Task: estimate the HSE06 result for Er on Mg's site in MgZnO2 (Pmc21) (an ordered alloy, with the pure elements as reservoirs) (remark: the guest's 4f shell is frozen; not checked against measurements).
Answer: E_form (E_F at midgap) -2.24 eV, equilibrium charge state for a mid-gap Fermi level 1 e and formation energy in the +1 charge state with the Fermi level at the valence band maximum -4.17 eV

Q: What does r2SCAN give for a Si dangling bond bonded to two Si atoms and one Ge atom near the SiO2/strained Si0.5Ge0.5(001) interface, Si0.5Ge0.5 at the in-plane lattice constant of Si (0.8 Å into the Si0.5Ge0.5 from interface 2, total charge 0, reaction: Si• + HCl → Si-Cl + H) (remark: one path at one site in one model; a route with other bond changes is lower; the released atom ends up bonded, not free; more than one step, with one saddle converged; not checked against measurements)?
A: The apparent reaction barrier measured from the isolated neutral dangling bond and gaseous HCl is 1.58 eV.

Task: estimate the PBEsol result for Sn grain-boundary diffusion in fcc Rh along the Σ5 (210)[001] symmetric tilt boundary (remark: the same calculation in r2SCAN missed its lab check).
Answer: Q = E_f + E_m along [001] (E_f = 0 if no defect must form) 2.18 eV, Q = E_f + E_m along [1-20] (E_f = 0 if no defect must form) 2.74 eV, activation energy difference relative to bulk diffusion, along the easiest direction -1.57 eV and minimum Q_gb plus segregation energy, relative to lattice diffusion -2.27 eV

Q: What does LAK on r2SCAN geometries give for an O atom (bonded to 2 In, 1 Ga and 1 Zn; 2.93 Å from the defect) at an O vacancy (charge 0; the missing O was bonded to 2 In, 1 Ga and 1 Zn; nearest metals In at 1.8 Å, Zn at 1.9 Å, In at 2.3 Å, Zn at 3.2 Å and Ga at 3.2 Å) in amorphous indium gallium zinc oxide with an atomic ratio of In:Ga:Zn = 1:3:2 (remark: such values missed their lab check; a learned potential made the glass; includes a lasting rearrangement of the glass)?
A: The nuclear quadrupole coupling constant C_Q of ¹⁷O is 2.34 MHz.

Task: estimate the r2SCAN molecular dynamics result for the recoil ejection of Hf from the surface of HCl-modified a-HfO2 (2.5 HCl per nm² added to the bare surface) (kick along the outward normal to the Hf atom, which has 5 Hf-O and 2 Hf-Cl bonds to the surface and lies 1.56 Å below the highest atom, 1.19 nm² cell at 0 K, one trajectory after a recoil of 19.06 eV, the departing fragment being the kicked atoms with any ligands that hung on them, less any that have broken away) (remark: may be off, as the trajectory didn't conserve energy well; a learned potential made the glass).
Answer: highest inward force on the departing fragment 7.10 eV/Å and rise of the departing fragment at the greatest force 2.16 angstrom

Q: What does r2SCAN+rVV10 on rev-vdW-DF2 geometries give for an ordered monolayer of the amine C8H19N (R-NH2 → RNH2*, R = octyl) on clean ZrN(100) (areal density 4.77 nm⁻², 1-molecule supercell) (remark: not checked against measurements)?
A: The reaction energy per molecule relative to the uncoated surface and gas-phase molecules (negative = favorable) is -1.59 eV and the bare-surface work function Φ_0 is 2.28 eV.

Q: What does HSE06 give for (V_O + H) near the interface of β-Ga2O3(-201) with overlying amorphous Al2O3 (3.3 Å from interface 1 on the β-Ga2O3 side) (remark: one site in one model; not checked against measurements)?
A: The E_b(H) at constant q = +1 (vs. free H atom, E_b > 0 means bound) is 3.55 eV and the binding energy (positive if bound) relative to a free H atom (Fermi level at the CBM of β-Ga2O3) is 2.22 eV.

Q: What does PBEsol give for randomly placed interstitial O atoms in TiAl (P4/mmm) (5.9 per 100 lattice sites)?
A: The minimum interatomic distance r_min for O-O pairs is 2.74 angstrom, the d_min(O–Al) is 1.82 angstrom, the d_min(O–Ti) is 2.02 angstrom, the minimum interatomic distance r_min for Al-Al pairs is 2.70 angstrom, the d_min(Al–Ti) is 2.61 angstrom and the minimum interatomic distance r_min for Ti-Ti pairs is 2.74 angstrom.

Task: estimate the r2SCAN+rVV10//rev-vdW-DF2 result for AlH(CH3) adsorbed on Al/Sc-terminated Al3Sc(111) precovered with 2.5 (MeCp) per nm² (surface cell area 2.03 nm²) (remark: the same calculation in rev-vdW-DF2 missed its lab check on clean surfaces; the surface itself rearranges; an adsorbed state may be short-lived; may include a further rebuilding of the surface; the clean surface's cell may differ in width).
Answer: ΔΔE_ads vs. clean surface (positive = weaker binding) 0.21 eV

Task: estimate the rev-vdW-DF2 with spin-orbit coupling result for a bilayer of ZrSSe (Se-Zr-S from the bottom) on ZrS2 in AbC BcA stacking (sites lettered from the bottom, anions in capitals, strained to a common lattice) (remark: not checked against measurements).
Answer: computed band-gap energy 0.33 eV

Q: What does r2SCAN+rVV10//rev-vdW-DF2 give for the Al(CH3)3F/Pt(111) adsorption system (remark: the same calculation in rev-vdW-DF2 missed its lab check; a bond is so stretched that an adsorbate may be little more than its pieces)?
A: The formation energy relative to Al(s), CH4(g), HF(g) and H2(g) is -2.21 eV.

Q: What does r2SCAN+rVV10 give for the reaction O-H* + Si2Cl6 → O-Si(SiCl3)Cl2* + HCl (first ligand exchange; SiCl3 = trichlorosilyl) on Si0.5Ge0.5(100), with OH on each dimer's Si and H on its Ge, on alternate sides of the row (1.22 nm² cell) (remark: this method missed its lab check on barriers; one random arrangement of the alloy)?
A: The activation energy from the adsorbed state is 0.61 eV, the apparent barrier referenced to separated reactants is 0.04 eV, the E_a,rev (from adsorbed products) is 0.92 eV and the E_a,overall incl. desorption (largest energy increase from any state to a later one) is 0.61 eV.